Simulation summary

HSE06 run on CoNiO₆Y₂ (space group R3̄, No. 148), Mg_Ni, substitution level 1/4 finished: length of lattice vector a = 5.392 Å, cell length c = 12.56 Å, ⟨dNN⟩ (dopant site, 6-fold coordination) = 2.019 Å, relative change in mean atomic volume = 0.178 %